Simulation summary

According to r²SCAN, an extra W atom in amorphous GeS2 (charge +4, mean over cells' lowest sites) (remark: a learned potential made the glass; the guest binds to a flaw of the glass in some cells) has an atoms-in-molecules (AIM) charge on W of 1.75 e and a net spin moment of 0.0 Bohr magnetons.
According to r2SCAN on r2SCAN+rVV10 geometries, a W atom (in F5W; bonded to 5 F, and to N of the surface) of the adsorbed product of the step WF6 → WF5* + F* on bare (100) face of TiN (adsorbate coverage of 0.86 per nm²) (remark: the program warned about the relaxation's electronic state; the product may have lower forms) has a Q_Bader of W (ground state) of 2.43 e, a Bader charge on W in the core-hole state, including the charge of the hole of 2.13 e, a site-resolved W spin moment in the electronic ground state of 1.14 Bohr magnetons, a local spin moment m_s(W) with the core hole present of 1.54 Bohr magnetons and a gain in QTAIM electron population of the adsorbate due to the core hole (exaggerates the charge transfer) of 1.16.
At the r²SCAN level, a defect pair of a missing Zr atom and W at the Hf position (VZr–WHf) in HfZrO4 in Pc, no. 7 (polar orthorhombic phase, Hf and Zr in alternate (001) planes, charge 0, atom: W with 7 O at 1.77 to 2.21 Å, part of the defect) shows a QTAIM atomic charge of W in the ground state of 3.02 e.